Relaxed structures from a DFT study of the reaction SiH2I2* → SiH2I* + I* on Si-terminated NbSi2(10-12) precovered with 7.8 CH3O per nm²

They can include metastable forms and reference structures, such as a clean host or a free molecule. Learned potentials proposed many of the starting structures, and made any amorphous part.

A slab (C12H36Nb27O12Si60), relaxed in rev-vdW-DF2 with the first 45 atoms held:
147
Lattice="14.3393 0 0 -4.658 10.7008 0 0 0 27.5" pbc="T T F"
Si 10.837 1.617 6
Si 6.56 2.243 6.037
Si -0.275 5.184 6
Si 9.787 5.81 6.037
Si 2.952 8.751 6
Si -1.325 9.377 6.037
Si 13.782 0.504 6.487
Si 2.67 4.071 6.487
Si 5.897 7.638 6.487
Nb 8.364 0.541 6.881
Si 4.105 1.081 6.863
Nb 11.592 4.108 6.881
Si 7.332 4.648 6.863
Nb 0.479 7.674 6.881
Si 10.559 8.215 6.863
Nb 0.284 2.986 7.313
Nb 3.511 6.553 7.313
Nb 6.738 10.12 7.313
Nb 1.702 0.082 7.744
Nb 4.929 3.648 7.744
Nb 8.156 7.215 7.744
Si 9.119 3.031 7.763
Si -1.993 6.598 7.763
Si 1.234 10.165 7.763
Si 12.238 1.901 8.138
Si 1.126 5.468 8.138
Si 4.353 9.035 8.138
Si 6.803 2.023 8.588
Si 2.526 2.649 8.626
Si 10.03 5.59 8.588
Si 5.753 6.216 8.626
Si -1.082 9.157 8.588
Si 8.981 9.783 8.626
Si 9.748 0.911 9.076
Si -1.364 4.478 9.076
Si 1.863 8.045 9.076
Nb 4.331 0.947 9.47
Si 0.071 1.487 9.451
Nb 7.558 4.514 9.47
Si 3.298 5.054 9.451
Nb 10.785 8.081 9.47
Si 6.525 8.621 9.451
Nb 10.589 3.393 9.901
Nb -0.523 6.96 9.901
Nb 2.704 10.526 9.901
Nb 12.015 0.488 10.315
Si 5.093 3.43 10.333
Nb 0.91 4.056 10.309
Nb 4.12 7.619 10.285
Si -2.785 10.567 10.316
Si 8.335 7.018 10.363
Si 8.233 2.284 10.698
Si 11.43 5.873 10.725
Si 0.337 9.428 10.679
Si 12.809 3.054 11.248
Si 5.961 5.997 11.202
Si 1.699 6.623 11.232
Si 2.726 2.432 11.337
Si 9.204 9.561 11.289
Si 4.935 10.18 11.252
Si 5.708 1.346 11.767
Si 8.931 4.944 11.756
Si -2.265 8.491 11.769
Nb 0.295 1.376 11.971
Nb 3.52 4.96 11.958
Nb 6.738 8.509 11.997
Si 10.455 1.886 12.111
Si -0.725 5.417 12.063
Si 2.514 9.022 12.085
Nb 3.419 0.155 12.378
Nb 6.584 3.789 12.428
Nb 9.809 7.335 12.592
Nb 7.97 0.815 12.848
Nb 0.07 7.987 12.807
Si 0.988 3.9 12.93
Nb 11.227 4.419 12.892
Si 4.115 7.42 12.909
Si 12.092 0.346 12.988
Si 4.249 2.804 13.281
Si 7.337 6.417 13.35
Si -3.518 10.203 13.402
Si 8.88 3.127 13.463
Si -2.097 6.789 13.554
Si 1.084 10.347 13.556
Si -0.835 2.022 14.114
Si 2.267 5.606 14.08
Si 5.447 8.953 14.122
O 6.523 5.168 14.213
O 10.087 8.926 14.259
O 12.554 3.452 14.527
O 8.635 6.689 14.464
O 1.226 6.965 14.464
O 4.425 10.331 14.506
O -2.256 10.64 14.532
O 9.799 3.956 14.695
O 3.832 2.619 14.895
H -0.505 5.008 15.081
H 10.22 1.135 15.338
H 4.891 4.847 15.445
H 8.38 9.042 15.446
C -1.265 4.352 15.534
C 5.968 5.038 15.528
H -2.054 8.813 15.544
C 9.467 9.182 15.532
C 9.425 0.441 15.638
O 2.742 5.221 15.636
H 5.158 1.204 15.683
O -0.367 1.594 15.679
O 5.765 8.393 15.685
C -1.837 9.887 15.673
C 8.798 6.32 15.826
C 1.027 7.474 15.798
H 1.227 8.557 15.783
H -0.752 10.001 15.799
H 9.693 10.212 15.819
H 8.522 0.991 15.941
H -2.093 4.965 15.911
C 4.446 1.991 15.995
H 1.733 3.426 16.027
C 10.019 3.526 16.042
H 6.465 4.19 16.028
H 8.408 5.316 16
H 10.814 2.776 16.087
H 6.145 5.96 16.094
H 9.87 6.347 16.067
H -0.023 7.303 16.088
H 4.26 7.092 16.341
H 9.889 8.5 16.282
H 12.298 0.595 16.447
H -0.804 3.787 16.353
H 9.088 3.112 16.458
C 2.103 4.327 16.54
H 1.71 6.978 16.497
H 8.252 7.032 16.466
H 3.88 8.819 16.538
H 5.129 10.529 16.477
H 3.665 1.543 16.628
H 4.999 2.731 16.601
H 10.322 4.39 16.647
C 4.693 8.075 16.583
H -2.359 10.274 16.565
C 13.087 1.303 16.754
H 1.261 4.827 17.055
H 12.606 2.213 17.154
H 2.842 4.024 17.298
H 13.673 0.847 17.568
H 5.099 8.053 17.607
